Zn3Co2MnO6 [Pm] was studied in r2SCAN+U, where its density equals 5.33 g/cm³ and its energy above competing phases equals 20 meV/atom.
Ba4Ti3SiB8O24 [R-3c, No. 167] was studied in r2SCAN+rVV10, where its density equals 4.26 g/cm³, its energy above competing phases equals 35 meV/atom and its cohesive energy equals 6.73 eV/atom.